Computed values

With PBEsol ΔSCF on r²SCAN+rVV10 geometries, we obtain for a C atom (in C7H12HfN; bonded to H, 2 C and Hf; one of 5 alike) of the adsorbed product of the step O-Hf(C5H5)(NMe2)2* + H2 → O-HfH(C5H5)(NMe2)* + HNMe2 (earlier: HfCp(NMe2)3 binds at O-H and loses NMe2 as HNMe2) on α-cristobalite SiO$_{2}$ (101) with silanol number α$_{OH}$ = 4.9 nm⁻² (single silanols) (adsorbed at a surface density of 0.61 × 10¹⁴ per cm²) (remark: its lab check passed, but had no case like this; the product may have lower forms) a core-level C 1s binding energy (from the vacuum level of the adsorbate-free surface, calibrated to one measured line) of 290.34 eV.
With PBEsol ΔSCF on r²SCAN+rVV10 geometries, we obtain for a C atom (in CH3; bonded to 3 H, and to Al of the surface; one of 2 alike) of reacted InMe3 (split into CH3In (on O) and 2 × CH3 (on Al)) on pristine α-Al$_{2}$O$_{3}$(0001) (adsorbed at a surface density of 0.73 × 10¹⁴ per cm²) (remark: its lab check passed, but had no case like this; other products may be lower) a core-level C 1s binding energy (from the vacuum level of the adsorbate-free surface, calibrated to one measured line) of 288.40 eV.
Calculations on a C atom (bonded to 3 H and N; one of 8 alike) of intact adsorbed Zr(NMe2)4 on 0.25 ML O(hcp)/Ru(0001)-(2×2) (adsorbed at a surface density of 0.99 × 10¹⁴ per cm²) with RPBE ΔSCF on r²SCAN+rVV10 geometries (remark: its lab check passed, but had no case like this) yield a core-level C 1s binding energy (from the Fermi level, calibrated to one measured line) of 284.65 eV.
With PBEsol ΔSCF on r²SCAN+rVV10 geometries, we obtain for a C atom (bonded to O and Ru, and to 3 Mo of the surface) of intact adsorbed tricarbonyl(1,3-cyclohexadiene)ruthenium on half-monolayer (2×1) phase of O in triply coordinated sites on Mo(110) (adsorbed at a surface density of 0.89 × 10¹⁴ per cm²) (remark: its lab check passed, but had no case like this; at best metastable, as a reacted form is lower) a core-level C 1s binding energy (from the Fermi level, calibrated to one measured line) of 285.01 eV.
Calculations on a C atom (in C5H9O2; bonded to 2 O and C) of reacted tBuCOOH (split into C5H9O2 (on Hf) and H (on O)) on hydroxylated ($\bar{1}$11) face of monoclinic-phase HfO$_{2}$ bearing 2.3 terminal and 2.3 bridging OH groups per square nanometer (adsorbed at a surface density of 0.76 × 10¹⁴ per cm²) with r²SCAN ΔSCF on r²SCAN+rVV10 geometries (remark: its lab check passed, but had no case like this; other products may be lower; less sure, as electrons probably drifted into a level that the hole pulls down) yield a core-level C 1s binding energy (from the vacuum level of the adsorbate-free surface, calibrated to one measured line) of 293.54 eV.
Calculations on a C atom (bonded to H and 2 C, and to Si of the surface; one of 2 alike) of intact adsorbed aniline on pristine p(2×2)-reconstructed Si(100) with buckled dimers (adsorbed at a surface density of 0.85 × 10¹⁴ per cm²) with HSE06 ΔSCF on r²SCAN+rVV10 geometries yield a core-level C 1s binding energy (from the vacuum level of the adsorbate-free surface, calibrated to one measured line) of 289.79 eV.